crystal & symmetry & theory & remark & enthalpy of mixing ΔH$_{mix}$ from the R-3 end members Pt$_3$Se$_8$ and Pt$_3$S$_8$ [meV atom⁻¹] \\
\hline
Pt$_3$Se$_4$S$_4$ & R3 & GFN1-xTB (tight binding) & doubtful: the cell and its end members may not have kept one structure & -35.98 \\